Calculated properties

We ran rev-vdW-DF2 on CH2 adsorbed on Ru(0001) precovered with 5.9 CH3 per nm² (1.02 nm² cell) (remark: this method missed its lab check on clean surfaces) and found that its formation energy (against CH4(g) and H2(g)) is 0.65 eV and its change in adsorption energy from the clean surface (positive if weaker) is 0.25 eV.
When SiH2I adsorbed on Ru/Si-terminated CsCl-type RuSi(110) precovered with 2.1 tmm per nm² (0.97 nm² cell, tmm: trimethylenemethane) is calculated with rev-vdW-DF2 (remark: this method missed its lab check on clean surfaces), the formation energy (against SiH4(g), HI(g) and H2(g)) is -2.48 eV and the change in adsorption energy from the clean surface (positive if weaker) is -0.17 eV.
When SiBr2N(CH3)2 adsorbed on Mo/Si-terminated tetragonal MoSi2(110) is calculated with optB88-vdW//rev-vdW-DF2 (remark: the same calculation in rev-vdW-DF2 missed its lab check; some starts fell apart, so it may be short-lived), the formation energy (against CH4(g), NH3(g), SiH4(g), HBr(g) and H2(g)) is -2.13 eV.
When substitutional aluminum (Al_Ga) near the interface in an amorphous Al₂O₃-on-InGaZnO₄ stack, both layers amorphous (0.3 Å into the amorphous InGaZnO4 from interface 2, at a site bonded to 5 O, Fermi level at the VBM of amorphous InGaZnO4, against fcc Al and α-Ga) is calculated with r2SCAN (remark: one site in one model; not checked against measurements), the formation energy (charge +1) is -3.31 eV and the formation energy (charge 0) is -2.76 eV.
We ran r²SCAN+rVV10//rev-vdW-DF2 on CH₂NHC adsorbed on the Co/Si-terminated CoSi₂(110) surface (remark: the same calculation in rev-vdW-DF2 missed its lab check) and found that its formation energy (against CH4(g), NH3(g) and H2(g)) is 2.93 eV.
When CHCHCCHCHCHCC on the (100) surface of rhodium is calculated with RPBE//rev-vdW-DF2 (remark: the same calculation in rev-vdW-DF2 missed its lab check), the formation energy (against CH4(g) and H2(g)) is 9.80 eV.
We ran HISS on an interstitial H atom close to the interface of HfO₂/SiO₂ with Si₀.₇₅Ge₀.₂₅(001) pseudomorphically strained to Si (0.6 Å into the amorphous SiO2 from interface 4, the lower (001) face of Si0.75Ge0.25 against SiO2, bonded to 2 Si at charge +1, bonded to 1 Si at charge -1, Fermi level at the VBM of Si0.75Ge0.25, against H2 molecules) (remark: one site in one model; not checked against measurements) and found that its formation energy (charge -1) is 1.94 eV.
We ran r2SCAN on oxygen vacancy near the a-La₂O₃/a-SiO₂ interface (6.1 Å into a-La₂O₃ from interface 1, 4 La neighbors, E_F = E_VBM(a-La₂O₃), O₂ molecule reference) (remark: one site in one model; includes a wider rearrangement of the stack; not converged with the cell's size; not checked against measurements) and found that its formation energy (charge +1) is 2.94 eV.